Calculated properties

We ran rev-vdW-DF2 on an adlayer of atomic N on Si-terminated TaSi2(10-12) (1.53 nm² cell) (remark: the surface itself rearranges) and found that its Φ(θ = 3.9 nm⁻²) is 4.77 eV, its average net Bader charge on each adsorbate at 3.9 nm^-2 is -1.79 e, its Φ(θ = 5.9 nm⁻²) is 4.60 eV, its average net Bader charge on each adsorbate at 5.9 nm^-2 is -1.89 e, its Φ(θ = 7.9 nm⁻²) is 4.95 eV and its average net Bader charge on each adsorbate at 7.9 nm^-2 is -1.87 e.